Calculated properties

Sr5CaAl2O8F2 [Fmm2], electrons by r2SCAN + SOC -> highest power factor normalised by the relaxation time at 300 K 7.1 ×10¹⁰ W/(m K² s), highest power factor normalised by the relaxation time at 600 K 15 ×10¹⁰ W/(m K² s), highest power factor normalised by the relaxation time at 900 K 20 ×10¹⁰ W/(m K² s)
silver tantalum fluoride (AgTaF₆) [P4₂/mcm], hole carriers by HSE06 + SOC (remark: The holes are so heavy that they may hop rather than move in bands, which the calculation assumes) -> highest power factor normalised by the relaxation time at 300 K 11 ×10¹⁰ W/(m K² s), highest power factor normalised by the relaxation time at 600 K 8.9 ×10¹⁰ W/(m K² s), highest power factor normalised by the relaxation time at 900 K 7.1 ×10¹⁰ W/(m K² s)
Sr₂NF [Fd3̄m], free carriers (electrons) by HSE06 + SOC -> highest power factor normalised by the relaxation time at 300 K 2.5 ×10¹⁰ W/(m K² s), highest power factor normalised by the relaxation time at 600 K 9.9 ×10¹⁰ W/(m K² s), highest power factor normalised by the relaxation time at 900 K 26 ×10¹⁰ W/(m K² s)
strontium hafnium vanadium oxide (SrHfV₂O₈) [C2/m], hole carriers by HSE06 + SOC -> maximum S²σ/τ at 300 K for abs(S) ≥ 100 μV/K 9.1 ×10¹⁰ W/(m K² s)
La₂Si₂O₇ [P2₁/c], free carriers (electrons) by r2SCAN + SOC -> highest power factor normalised by the relaxation time at 300 K 3.2 ×10¹⁰ W/(m K² s), highest power factor normalised by the relaxation time at 600 K 7.5 ×10¹⁰ W/(m K² s), highest power factor normalised by the relaxation time at 900 K 9.5 ×10¹⁰ W/(m K² s)
NiSiTe [Pca2₁], free carriers (electrons) by HSE06 + SOC -> highest power factor normalised by the relaxation time at 300 K 1.7 ×10¹⁰ W/(m K² s), highest power factor normalised by the relaxation time at 600 K 6.6 ×10¹⁰ W/(m K² s), highest power factor normalised by the relaxation time at 900 K 10 ×10¹⁰ W/(m K² s)
ullmannite-type BiIrS, free carriers (electrons) by HSE06 + SOC -> highest power factor normalised by the relaxation time at 300 K 22 ×10¹⁰ W/(m K² s), highest power factor normalised by the relaxation time at 600 K 56 ×10¹⁰ W/(m K² s), highest power factor normalised by the relaxation time at 900 K 81 ×10¹⁰ W/(m K² s)
Na₂Pt(OH)₆ [P3̄], free carriers (electrons) by HSE06 + SOC -> highest power factor normalised by the relaxation time at 300 K 17 ×10¹⁰ W/(m K² s), highest power factor normalised by the relaxation time at 600 K 36 ×10¹⁰ W/(m K² s), highest power factor normalised by the relaxation time at 900 K 52 ×10¹⁰ W/(m K² s)